- magnesium silicon diphosphide in Pna2$_{1}$, #33: PBEsol (remark: without LO-TO splitting) ω$_{max}$(Γ) 493 cm-1
- pyrite-type palladium diarsenide: WC (remark: without LO-TO splitting) ω$_{max}$(Γ) 260 cm-1
- Al$_{2}$PAs in R$\bar{3}$m, #166: MACE-MPA-0 (machine-learned potential) (remark: without LO-TO splitting) ω$_{max}$(Γ) 286 cm-1
- InCuF$_{4}$ in Cmmm, #65: SevenNet-0 (machine-learned potential) (remark: without LO-TO splitting) ω$_{max}$(Γ) 403 cm-1
- Co3NiAl2 in Amm2: SevenNet-l3i5 (machine-learned potential) (remark: without LO-TO splitting) ω$_{max}$(Γ) 367 cm-1
- HfSeTe, atomically thin sheet: PBEsol (remark: without LO-TO splitting) ω$_{max}$(Γ) 211 cm-1
- BiCd$_{2}$ in P6/mmm, #191: PET-OMAD-S (machine-learned potential) (remark: without LO-TO splitting) ω$_{max}$(Γ) 126 cm-1
- Hf3Zr3N4 in C2/m: PET-OMAD-S (machine-learned potential) (remark: without LO-TO splitting) ω$_{max}$(Γ) 535 cm-1